DFT results

TaWAu in P4/nmm; DFT-PBEsol; density: 18.72 g/cm³; energy above competing phases: 81 meV/atom; states at Fermi level: 0.71 per eV per atom
CrNb₄V₂SiO₂₀ in P4̄; DFT (r2SCAN); density: 4.02 g/cm³; energy above competing phases: 7 meV/atom; cohesive energy: 6.21 eV/atom
Hf₃₂O₁₅N₃₂ in P1; DFT (r2SCAN); density: 10.49 g/cm³; energy above competing phases: 35 meV/atom; cohesive energy: 7.46 eV/atom
Ti₆C₅Sb in P3̄m1; DFT (r2SCAN); density: 5.53 g/cm³; energy above competing phases: 25 meV/atom; cohesive energy: 6.62 eV/atom; states at Fermi level: 0.45 per eV per atom
Cu₂W₄O₁₁Te₂ in I4/mmm; DFT (r2SCAN); density: 7.08 g/cm³; energy above competing phases: 47 meV/atom; cohesive energy: 5.76 eV/atom; states at Fermi level: 0.20 per eV per atom
NiTcSi14N32 in P-1; DFT (r2SCAN); density: 4.61 g/cm³; energy above competing phases: 417 meV/atom; cohesive energy: 5.25 eV/atom
LaMoN₃ in R3c; DFT-PBEsol; density: 7.24 g/cm³
BaCuN in C2/c; DFT (r2SCAN); density: 5.76 g/cm³; energy above competing phases: -37 meV/atom; cohesive energy: 4.06 eV/atom
CsThCo₄Ge₄ in P4/mmm; DFT (r2SCAN); density: 7.22 g/cm³; energy above competing phases: 110 meV/atom; cohesive energy: 4.35 eV/atom; states at Fermi level: 0.37 per eV per atom
Cu₂PdMoTe₄ in P4̄2m; DFT (r2SCAN); density: 6.64 g/cm³; energy above competing phases: 2 meV/atom; cohesive energy: 3.56 eV/atom
CsSc2ThAsTe3 in P-3m1; DFT (r2SCAN); density: 6.11 g/cm³; energy above competing phases: 23 meV/atom; cohesive energy: 4.51 eV/atom; states at Fermi level: 0.31 per eV per atom
GaAs₃O₉ in C2/c; r2SCAN+U; density: 4.10 g/cm³; energy above competing phases: 47 meV/atom